Calculated properties

Compound & Space group & Case & Theory & Remark & Result \\
\hline
IrCoRhAl4 & Amm2 & - & r²SCAN & - & volume per atom 14.1 Å^3/atom \\
FeCoNi$_2$ & Imm2, orthorhombic & - & GGA-PBEsol & - & volume per atom 10.6 Å^3/atom \\
CH$_3$N$_3$O$_2$Se & P$\bar{1}$, triclinic & - & HSE06+BSE & - & E$_b$ (lowest direct exciton) 3.274 eV; energy of the first bright exciton 3.103 eV \\
In$_3$Ga$_3$NP$_4$As & P1, triclinic & ε$_{biax}$ = +0.75% in the (010) plane & GGA-PBEsol & - & calculated lowest direct band-gap energy E$_{dir}$ 0.202 eV \\
MgVO3 & Cmcm & +1.6% biaxial strain in the (100) plane & TASK & - & highest spin moment of any atom 1.138 μB \\
PdV$_2$S$_6$ & C2/m, monoclinic & - & r2SCAN+D3(BJ) & - & crystallographic density D$_x$ 4.275 g/cc; mean NN distance 2.341 Å; a 12.34 Å; lattice constant b 3.279 Å; unit cell dimension c 7.928 Å; conventional unit cell angle β 104.0 deg \\
V$_2$MoSe$_4$Te$_2$ & P$\bar{6}$m2, hexagonal & - & vdW-DF-cx & doubtful: it includes the strain energy of another functional's geometry & formation enthalpy -0.53 eV atom⁻¹ \\
WCo$_3$Si$_5$ & I$\bar{4}$m2, tetragonal & - & GGA-PBEsol & - & C$_{33}$ 299.9 GPa; C$_{44}$ 96.37 GPa; VRH Poisson's ratio 0.310; longitudinal sound velocity v$_l$ (polycrystalline) 6.782 km/s; transverse elastic wave velocity in the polycrystal 3.558 km/s; Debye temperature from elastic constants 502.7 K \\
CaY$_2$GaO & P4/mmm, tetragonal & - & MACE-MPA-0 (machine-learned potential) & without LO-TO splitting & maximum zone-center phonon frequency (no LO-TO splitting) 346 cm^-1 \\
Ir2Ga2Sn & P-3m1 & - & SG4 & - & volume per atom 17.1 Å^3/atom \\
K$_2$SrMnV$_2$O$_8$ & P$\bar{3}$m1, trigonal & - & HSE & - & volume per atom 14.5 Å^3/atom \\
La$_3$NiN$_3$ & P4/mmm, tetragonal & - & HSE & - & volume per atom 17.4 Å^3/atom \\